Calculations on GeSiN2O (Cm) (+3% uniaxial strain along [010], other dimensions held) with DFT-LDA yield an average electron effective mass of 0.56 m₀.

Calculations on Sc3Al2N5 (R-3m) with WC yield an average electron effective mass of 0.32 m₀.

Calculations on monoclinic AlB₇N₆P₂ (Cm, monoclinic) (1.5 GPa) with PBE+D4 yield an average electron effective mass of 0.64 m₀.

Calculations on tetragonal BaSrHf₂O₆ (P4/mmm, tetragonal) (4.5 GPa) with TPSS yield an average electron effective mass of 0.46 m₀.

Calculations on NaAg4Cl5 (C2/m) with GGA-PBE yield an average electron effective mass of 0.30 m₀.

Calculations on monoclinic GeSiO₄ (C2, monoclinic) (+2.4% equibiaxial strain in (001), other strain components zero) with GLLB-SC yield an average electron effective mass of 0.65 m₀.

Calculations on rhombohedral In₆AlP₅As₂ (R3m, rhombohedral) with GGA-PBEsol yield an average electron effective mass of 0.04 m₀.

Calculations on orthorhombic HfSnGe₂O₈ (Cmm2, orthorhombic) (+2.4% equibiaxial strain in (010), other strain components zero) with DFT-LDA yield an average electron effective mass of 0.23 m₀.

With GGA-PBE, we obtain for monoclinic HfZrO₄ (P2₁/m, monoclinic) (under biaxial strain of +1% in the (001) plane) an average electron effective mass of 0.86 m₀.

Calculations on monoclinic Cd₄S₂SeTe (Cm, monoclinic) (under biaxial strain of -2% in the (001) plane) with GGA-PBEsol yield an average electron effective mass of 0.07 m₀.

With GGA-PBE, we obtain for monoclinic Sc₂AlBN₄ (Cm, monoclinic) (using the Ga₂AlBN₄ cell parameters) an average electron effective mass of 1.05 m₀.

With WC, we obtain for Ga3AlP4 (P3m1) (+2% uniaxial strain along [0001]) an average electron effective mass of 0.28 m₀.